Calculated properties

Crystal, Symmetry, System, Theory, Remark, Result
tetragonal ordered Sn0.125Ge0.125Si0.75, "P-42m, tetragonal", -, PET-OMat-S (machine-learned potential), without LO-TO splitting, highest optical phonon frequency at Γ 461 cm-1
SnSTe, -, "2D sheet, in the unit cell of MoSTe", PBE, -, N(E) within ~0.2 eV of E_F 0.681 states/eV per atom